DFT results

layered hexagonal AlN alloyed with Zn and Hf (16.7% and 16.7% of the cation sublattice, respectively), flat layers imposed, film constrained in plane to the (0001) net of the wurtzite phase, equibiaxial strain +3%, alloy modeled by one Al32Zn8Hf8N48 SQS by r²SCAN+rVV10 (remark: not checked against measurements) -> energy above the wurtzite film 146.7 meV per formula unit
layered hexagonal (held flat) AlN with Mg on 8.33% of the cation sites and Zr on 8.33% of the cation sites, clamped to the wurtzite phase's (0001) plane at -1% biaxial strain, one quasi-random Al40Mg4Zr4N48 cell by r²SCAN (remark: not checked against measurements) -> energy above the wurtzite film 398.8 meV per formula unit
layered hexagonal AlN alloyed with Zn and Ti (8.33% and 8.33% of the cation sublattice, respectively), flat layers imposed, film constrained in plane to the (0001) net of the wurtzite phase, equibiaxial strain -2%, alloy modeled by one Al40Zn4Ti4N48 SQS by LDA (remark: not checked against measurements) -> energy above the wurtzite film 483.4 meV per formula unit
layered hexagonal (held flat) GaN with Ca on 8.33% of the cation sites and Si on 8.33% of the cation sites, clamped to the wurtzite phase's (0001) plane at -2% biaxial strain, one quasi-random Ga40Ca4Si4N48 cell by PBEsol (remark: not checked against measurements) -> energy above the wurtzite film 592.9 meV per formula unit